## adsorbate-free TiN(100) paired with non-crystalline SiO₂ bearing 4.1 OH per square nanometre, initial uptake of MoO2Br2 after the inhibitor aniline (100 Pa; a full layer wherever it stays), at 10 Pa precursor
transition-state theory on rev-vdW-DF2//r2SCAN+rVV10 (no better than guessing on published processes) results
remark: this method missed its lab check on sticking probabilities; first steps on ideal surfaces, not a film's selectivity; one patch of a glass that a learned potential made; the limits are for a further step that takes 1 s or no time; the slab has a lower form; this approach missed its lab check on selectivity; uptake on TiN(100) is rough
lower limit of the base-10 logarithm of the rate of uptake on TiN(100) relative to that on SiO₂ at 250 °C: -9.3
lower limit of the base-10 logarithm of the rate of uptake on TiN(100) relative to that on SiO₂ at 400 °C: -7.2
lower limit of the base-10 logarithm of the rate of uptake on TiN(100) relative to that on SiO₂ at 550 °C: -5.9
upper-bound log10 uptake-rate ratio TiN(100)/SiO₂ at 250 °C: -6.2
upper-bound log10 uptake-rate ratio TiN(100)/SiO₂ at 400 °C: -4.8
upper-bound log10 uptake-rate ratio TiN(100)/SiO₂ at 550 °C: -3.9